| compound | symmetry | functional | result |
|---|---|---|---|
| Ir3Ni | P-6m2 | DFT-r2SCAN | sizes of spin moments (with spin-orbit coupling, Ni) 0.80 μB |
| Fe3GaRh4 | P4/mmm | DFT-r2SCAN | mean Bader basin volume (Fe) 10.2 Å³; mean Bader basin volume (Rh) 16.4 Å³; mean Bader basin volume (Ga) 11.1 Å³ |
| CrCu2Rb2S4 | P4_2/mcm | DFT-r2SCAN | formation energy -0.9 eV per atom |
| C22H16Cd2N6O8 | P-1 | r2SCAN+rVV10 | gap slope with pressure -107 meV/GPa; calculated gap slope with log volume 1.78 eV; hydrostatic bulk modulus 16.6 GPa |
| Ba5B4TeO14 | P4/mnc | DFT-r2SCAN | shear modulus 33.8 GPa; Young's modulus 88.5 GPa; Poisson ratio 0.31; density 5.22 g/cm³; hydrostatic bulk modulus 75.8 GPa; universal anisotropy index 0.35 |
| K4O12TiU3 | I4/mmm | DFT-HSE06 | sizes of the largest moments within atomic spheres (U) 0.87 μB |
| AlCr2Te4 | Fd-3m | r2SCAN+rVV10 | sizes of spin moments (with spin-orbit coupling, Cr) 3.46 μB; net spin moment (with spin-orbit coupling) 7.00 μB per formula unit |
| BiRbS3Sn | P2_1/m | r2SCAN+rVV10 | formation energy -0.8 eV per atom |